CuAuSe3S in P21/m
functional: r²SCAN
shear modulus G: 24.7 GPa
elastic modulus (E): 61.6 GPa
Poisson's ratio ν: 0.25
density ρ: 6.75 g/cm^3
bulk modulus −V(∂P/∂V): 32.9 GPa
universal anisotropy index A^U: 2.3

Ag2RuSc3 in P4/mmm
functional: r²SCAN
shear modulus G: 41.5 GPa
elastic modulus (E): 110 GPa
Poisson's ratio ν: 0.32
density ρ: 6.70 g/cm^3
bulk modulus −V(∂P/∂V): 103 GPa
universal anisotropy index A^U: 0.17

AgCa2Sn5 in I-42m
functional: r²SCAN
shear modulus G: 11.5 GPa
elastic modulus (E): 31.6 GPa
Poisson's ratio ν: 0.37
density ρ: 6.21 g/cm^3
bulk modulus −V(∂P/∂V): 37.2 GPa
universal anisotropy index A^U: 4.9

LuO6Y3 in C2
functional: r²SCAN
shear modulus G: 68.0 GPa
elastic modulus (E): 178 GPa
Poisson's ratio ν: 0.31
density ρ: 6.09 g/cm^3
bulk modulus −V(∂P/∂V): 153 GPa
universal anisotropy index A^U: 0.10

AsGe2Ru3Sc3 in P-62m
functional: r²SCAN
shear modulus G: 93.8 GPa
elastic modulus (E): 236 GPa
Poisson's ratio ν: 0.26
density ρ: 7.50 g/cm^3
bulk modulus −V(∂P/∂V): 162 GPa
universal anisotropy index A^U: 0.13

C7H11MnN2O4P in P21
functional: r2SCAN+rVV10
shear modulus G: 11.8 GPa
elastic modulus (E): 30.2 GPa
Poisson's ratio ν: 0.28
density ρ: 1.90 g/cm^3
bulk modulus −V(∂P/∂V): 21.5 GPa
universal anisotropy index A^U: 1.1

Pr4B4O11F2 in C2/c
functional: r²SCAN
shear modulus G: 71.4 GPa
elastic modulus (E): 185 GPa
Poisson's ratio ν: 0.29
density ρ: 5.84 g/cm^3
bulk modulus −V(∂P/∂V): 148 GPa
universal anisotropy index A^U: 0.14

Ga3RuSc3Si2 in P-62m
functional: r²SCAN
shear modulus G: 74.2 GPa
elastic modulus (E): 183 GPa
Poisson's ratio ν: 0.24
density ρ: 5.48 g/cm^3
bulk modulus −V(∂P/∂V): 115 GPa
universal anisotropy index A^U: 0.20